DFT results

* antifluorite Mg2Ge (Fm-3m): LDA vL (polycrystal) 6.054 km s⁻¹, vt (polycrystal) 3.803 km s⁻¹, Debye temperature ΘD from the average sound velocity 454.0 K [experiment: Debye temperature = 492 K (single crystal, from elastic constants)]
* MoSSe (P-6m2), biaxially strained by +2% in the (0001) plane, cell otherwise fixed: PBE0 calculated lowest direct band-gap energy E_dir 1.698 eV
* cryolite-type Na3ScCl6: AM05 calculated lowest direct band-gap energy E_dir 3.962 eV
* Mn3Ni3SbP2 (P-6): SevenNet-l3i5 (machine-learned potential) (remark: without LO-TO splitting) highest optical phonon frequency at Γ 403 cm^-1
* CsWN2F (P4/mmm): PET-MAD-S 1.6 (machine-learned potential) wavenumber of the lowest-lying optical phonon at the Brillouin zone centre (negative if imaginary) -604.8 cm^-1
* Li2SnN2 (P-3m1), uniaxial [0001] strain of +1.5%, laterally clamped: PET-OMat-S (machine-learned potential) strain-induced change in total energy 1.136 meV/atom, uniaxial stress (+ tensile, − compressive) 2.264 GPa
* ordered Cd0.25Hg0.25Zn0.5Se (P3m1), +1% (0001) biaxial strain: PBEsol lattice parameter a 4.176 Å, lattice parameter c 13.63 Å, crystal density 6.125 g/cc, mean NN distance 2.521 Å, distance from cadmium to the closest atom in its first coordination shell 2.607 Å, distance from cadmium to the furthest atom in its first coordination sphere 2.624 Å
* vacancy-ordered double perovskite cesium hexachlorostannate(IV), uniaxial [001] strain of +2.4%: r2SCAN+D3(BJ) average electron effective mass 0.58 m_0
* WNi (P4/mmm), -2.4% (001) biaxial strain: r2SCAN average band velocity magnitude at EF 4.025 10⁵ m/s
* magnesium germanium nitride (R3m), +1.5% (0001) biaxial strain: PBEsol volume 12.3 Å^3/atom
* GeSi11 (Cm), +1.2% (001) biaxial strain: PBE distance from germanium to the furthest atom in its first coordination sphere 2.444 Å, ε⊥ (normal to the (001) plane) -0.707 %
* manganese monotelluride (P63/mmc), shear strain of +2.25% between the [0001] and [1-100] directions: rSCAN total magnetic moment per atom 0.00 Bohr magnetons per atom
* Zr3Mo3CN5 (P3m1): MACE-MPA-0 (machine-learned potential) ΔHf -0.87 eV/atom
* alpha-trisilicon tetranitride, -0.75% (0001) biaxial strain: PBE lattice parameter a 7.751 Å, lattice parameter c 5.684 Å, crystal density 3.151 g/cc, mean NN distance 1.734 Å, distance from nitrogen to the closest atom in its first coordination shell 1.729 Å, distance from nitrogen to the furthest atom in its first coordination sphere 1.757 Å [experiment: unstrained Si3N4 (α, P31c): a = 7.76, c = 5.62 Å, density = 3.19 g/cm³ (powder, X-ray density, X-ray diffraction)]
* ordered Mg0.75Zn0.25O (Pm-3m), shear strain of +2.25% between the [001] and [110] directions: revPBE+U+D4 average electron effective mass 0.28 m_0
* Al2SnWO8 (Cm), shear strain of +3.38% between the [100] and [010] directions: PBE mean NN distance 1.852 Å, distance from oxygen to the closest atom in its first coordination shell 1.721 Å, distance from oxygen to the furthest atom in its first coordination sphere 2.148 Å
* Li2BiNbO6 (R3), +1% uniaxial strain along [0001]: PBEsol average electron effective mass 0.75 m_0
* ordered InP0.25As0.75 (I-42m): GFN1-xTB (tight binding) polycrystalline shear modulus in the Voigt-Reuss-Hill approximation 15.60 GPa, Young's modulus (Voigt–Reuss–Hill average) 42.83 GPa, elastic modulus C11 70.16 GPa, elastic modulus C12 49.09 GPa, elastic modulus C13 49.13 GPa, elastic modulus C33 69.85 GPa
* strontium monoxide (Fm-3m), keeping the BaO lattice: PBE+D3 elastic modulus C44 49.99 GPa
* tetragonal tungsten silicide (I4/mmm), -1.5% (100) biaxial strain: MACE-MPA-0 (machine-learned potential) wavenumber of the lowest-lying optical phonon at the Brillouin zone centre (negative if imaginary) 250.3 cm^-1
* Pb2GaSbO6 (P4/mmm): r2SCAN bulk modulus 170 GPa
* SnHfSi2O8 (Imm2), 5 GPa: r2SCAN average electron effective mass 0.37 m_0
* PbZnF4 (Cmc21): PET-MAD-S 1.6 (machine-learned potential) volume 14.0 Å^3/atom
* PtNi2 (P-3m1): r2SCAN density of electronic states g(E) within roughly 0.2 eV on either side of the Fermi level 1.167 states/eV per atom, average band velocity magnitude at EF 3.353 10⁵ m/s, spin polarization ratio near the Fermi energy -71.64 %, maximum local spin moment 0.858 μB